Task: estimate the r2SCAN meta-GGA result for indium phosphide in F-43m (in shear on (111) along [11-2], other stresses relaxed).
Answer: length of the most stretched In–P bond at 38.5% shear strain 2.631 Å, length of the most stretched In–P bond at 42% shear strain 2.640 Å and length of the most stretched In–P bond at 45.5% shear strain 2.649 Å